DFT results

r2SCAN+rVV10 run on vacuum-separated ZrO₂ (001) slab containing 6 cation planes and constructed from the tetragonal structure (space group P42/nmc), indexed on a 3.6 × 3.6 × 5.2 Å cell, with 2 × (O replaced by NH) on each face per 26 Å² cell (remark: not checked against measurements) finished: change from the bulk in the spacing between cation layers 1 and 2 (counted from the surface, mean of both faces) = -3.7 %, change from the bulk in the spacing between cation layers 2 and 3 (counted from the surface, mean of both faces) = 0.2 %, change from the bulk in the spacing between cation layers 3 and 4 (counted from the surface, mean of both faces) = 0.1 %